First-principles data

* Sr6AgAu2N [P21/c, #14]: r2SCAN electronic density of states at the Fermi level N(EF) 0.53 per eV per atom
* PdVO4 [I41md, #109]: r2SCAN Pd 4d orbital occupancy per atom 7.9, DOS-weighted average of E − EF over occupied Pd 4d states -4.73 eV, V 3d orbital occupancy per atom 2.9, DOS-weighted average of E − EF over occupied V 3d states -3.90 eV, O 2p orbital occupancy per atom 4.8, DOS-weighted average of E − EF over occupied O 2p states -4.40 eV